Simulation summary

Formula & Symmetry & Functional & Remark & Electron effective mass m* [mₑ] \\
\hline
Al3PAsSb & #8 & GGA-PBEsol & doubtful & 0.33 \\
Cu2HgO4 & #141 & r2SCAN meta-GGA & - & 1.38 \\
Cu2SnCl6 & #146 & TASK & - & 0.73 \\
Cd4MgSe2Te3 & #160 & r2SCAN meta-GGA & - & 0.11 \\
K2Li4LaAcAs4 & #12 & r2SCAN+SOC & doubtful & 0.77 \\
Li2SrPbSb2 & #164 & PBEsol+D3(BJ) & - & 0.14 \\
AgMnInTe3 & P1 & r2SCAN meta-GGA & - & 0.16 \\
ordered Mg0.5Cd0.5O & #160 & HLE17 & - & 0.34 \\